Simulation summary

Formula & Space group & Functional & Remark & Result & experimental value \\
\hline
Mn6PtAl & Pm-3, No. 200 & PBEsol & - & c44 56.09 GPa; largest on-site spin moment 0.548 Bohr magnetons; VRH Poisson's ratio 0.355; polycrystalline longitudinal sound velocity 6.057 km s⁻¹; polycrystalline shear wave velocity 2.869 km s⁻¹; θD^el 426.4 K & - \\
ordered BeCd0.5Zn0.5Se2 & I-42m, No. 121 & PET-OMat-S (machine-learned potential) & - & c44 38.05 GPa; VRH Poisson's ratio 0.282; polycrystalline longitudinal sound velocity 4.546 km s⁻¹; polycrystalline shear wave velocity 2.507 km s⁻¹; θD^el 298.3 K & - \\
MgNiC2 & P4/nmm, No. 129 & PBEsol & - & c44 50.08 GPa; VRH Poisson's ratio 0.302; polycrystalline longitudinal sound velocity 7.489 km s⁻¹; polycrystalline shear wave velocity 3.987 km s⁻¹; θD^el 611.7 K & - \\
GdNiGe & P63/mmc, No. 194 & PET-OMat-S (machine-learned potential) & doubtful: it relaxed to a cell whose proportions differ from the given one's by over 8% & c44 38.91 GPa; VRH Poisson's ratio 0.350; polycrystalline longitudinal sound velocity 3.756 km s⁻¹; polycrystalline shear wave velocity 1.806 km s⁻¹; θD^el 226.0 K & - \\
K2Na2PoTe & P4/nmm, No. 129 & PET-MAD-S 1.6+D3(BJ) (machine-learned potential) & - & c44 9.11 GPa; VRH Poisson's ratio 0.267; polycrystalline longitudinal sound velocity 2.963 km s⁻¹; polycrystalline shear wave velocity 1.670 km s⁻¹; θD^el 170.0 K & - \\
Ru7Co & P-6m2, No. 187 & MACE-MPA-0 (machine-learned potential) & - & c44 163.1 GPa; VRH Poisson's ratio 0.251; polycrystalline longitudinal sound velocity 7.018 km s⁻¹; polycrystalline shear wave velocity 4.047 km s⁻¹; θD^el 561.0 K & - \\
Mn4IrRhSi2 & P-4m2, No. 115 & PET-OMat-S (machine-learned potential) & - & c44 123.3 GPa; VRH Poisson's ratio 0.311; polycrystalline longitudinal sound velocity 6.464 km s⁻¹; polycrystalline shear wave velocity 3.387 km s⁻¹; θD^el 489.2 K & - \\
Cu3Ir4 & I4/mmm, No. 139 & MACE-MPA-0 (machine-learned potential) & - & c44 130.8 GPa; VRH Poisson's ratio 0.289; polycrystalline longitudinal sound velocity 4.750 km s⁻¹; polycrystalline shear wave velocity 2.586 km s⁻¹; θD^el 360.6 K & - \\
LuCl3 (lutetium chloride) & P63/m, No. 176 & r2SCAN & doubtful: the cell is unstable against strain in DFT & c44 20.05 GPa; VRH Poisson's ratio 0.270 & - \\
ScNi & Pm-3m, No. 221 & r2SCAN & - & c44 50.29 GPa; VRH Poisson's ratio 0.317; polycrystalline longitudinal sound velocity 5.749 km s⁻¹; polycrystalline shear wave velocity 2.977 km s⁻¹; θD^el 396.7 K & - \\
Ti2NbGe2 & P4/mbm, No. 127 & MACE-MPA-0 (machine-learned potential) & - & c44 95.48 GPa; VRH Poisson's ratio 0.258; polycrystalline longitudinal sound velocity 6.371 km s⁻¹; polycrystalline shear wave velocity 3.637 km s⁻¹; θD^el 476.1 K & - \\
HfCrN & P4/nmm, No. 129 & PET-OMat-S (machine-learned potential) & - & c44 97.32 GPa; VRH Poisson's ratio 0.266; polycrystalline longitudinal sound velocity 5.965 km s⁻¹; polycrystalline shear wave velocity 3.367 km s⁻¹; θD^el 487.2 K & - \\
NbMnIn & P63/mmc, No. 194 & MACE-MPA-0 (machine-learned potential) & - & c44 34.13 GPa; VRH Poisson's ratio 0.357; polycrystalline longitudinal sound velocity 4.490 km s⁻¹; polycrystalline shear wave velocity 2.118 km s⁻¹; θD^el 272.5 K & - \\
TaZnIn2 & P4/mmm, No. 123 & MACE-MPA-0 (machine-learned potential) & - & c44 62.75 GPa; VRH Poisson's ratio 0.337; polycrystalline longitudinal sound velocity 4.028 km s⁻¹; polycrystalline shear wave velocity 1.998 km s⁻¹; θD^el 250.4 K & - \\
NaSrSb & P63/mmc, No. 194 & PBEsol & - & c44 16.41 GPa; VRH Poisson's ratio 0.324; polycrystalline longitudinal sound velocity 3.339 km s⁻¹; polycrystalline shear wave velocity 1.703 km s⁻¹; θD^el 180.9 K & - \\
La2Pd2In & P4/mbm, No. 127 & CHGNet 0.3.0 (machine-learned potential) & - & c44 10.92 GPa; VRH Poisson's ratio 0.425; polycrystalline longitudinal sound velocity 3.205 km s⁻¹; polycrystalline shear wave velocity 1.155 km s⁻¹; θD^el 133.0 K & - \\
AgCu4S4 & P-3m1, No. 164 & PET-OMat-S (machine-learned potential) & - & c44 9.27 GPa; VRH Poisson's ratio 0.417; polycrystalline longitudinal sound velocity 4.325 km s⁻¹; polycrystalline shear wave velocity 1.635 km s⁻¹; θD^el 214.0 K & - \\
Ni5Co2SiGe3 & P3m1, No. 156 & MACE-MPA-0 (machine-learned potential) & - & c44 24.51 GPa; VRH Poisson's ratio 0.387; polycrystalline longitudinal sound velocity 5.168 km s⁻¹; polycrystalline shear wave velocity 2.223 km s⁻¹; θD^el 323.8 K & - \\
WRu5Al4 & P4/mmm, No. 123 & PET-OMat-S (machine-learned potential) & - & c44 120.0 GPa; VRH Poisson's ratio 0.302; polycrystalline longitudinal sound velocity 5.907 km s⁻¹; polycrystalline shear wave velocity 3.144 km s⁻¹; θD^el 435.2 K & - \\
Ga3Al3As2Sb4 & P3m1, No. 156 & PET-OMAD-S (machine-learned potential) & - & c44 24.99 GPa; VRH Poisson's ratio 0.271; empirically predicted hardness HV 4.369 GPa; polycrystalline longitudinal sound velocity 4.392 km s⁻¹; polycrystalline shear wave velocity 2.462 km s⁻¹; θD^el 272.4 K & - \\
HfCoGe2 & P4/nmm & SevenNet-0 (machine-learned potential) & - & c44 44.54 GPa; VRH Poisson's ratio 0.334; polycrystalline longitudinal sound velocity 4.167 km s⁻¹; polycrystalline shear wave velocity 2.081 km s⁻¹; θD^el 277.6 K & - \\
MnSi & Pm-3m & PBEsol & - & c44 135.3 GPa; VRH Poisson's ratio 0.298; polycrystalline longitudinal sound velocity 7.894 km s⁻¹; polycrystalline shear wave velocity 4.234 km s⁻¹; θD^el 640.8 K & MnSi (phase not stated): Debye temperature 660 K (from elastic constants, calculated from measured elastic constants) \\
Nb2TaVSi4Sb4 & I4mm & PET-OMat-S (machine-learned potential) & - & c44 100.1 GPa; VRH Poisson's ratio 0.226; polycrystalline longitudinal sound velocity 5.720 km s⁻¹; polycrystalline shear wave velocity 3.405 km s⁻¹; θD^el 427.4 K & - \\
ordered Al0.5In0.5S & R-3m, No. 166 & PET-MAD-S 1.6 (machine-learned potential) & - & c44 18.19 GPa; VRH Poisson's ratio 0.306; polycrystalline longitudinal sound velocity 4.971 km s⁻¹; polycrystalline shear wave velocity 2.627 km s⁻¹; θD^el 320.8 K & - \\